DFT results

Q: What does rev-vdW-DF2 give for the band of the rock of SiH2 bonded to C and Cl (mixed with the antisymmetric Si-C stretch of C bonded to four Si; skeletal bend at Si bonded to C, Cl and two Si; one mode per cell) at the reacting site after the step SiH2Cl2(g) → SiH2Cl* + Cl* (at the two atoms of one dimer (bare Si and bare C)) on (001) face of silicon (2×1 structure, rest of the surface covered with H) (2.4 nm² surface cell) (remark: the product may have lower forms)?
A: The harmonic frequency is 617 1/cm.